Calculated properties

CaC2-type BaO2, Si dopant on an O site, site fraction 1/16 by r2SCAN+rVV10 => substitution energy E_sub 4.3 eV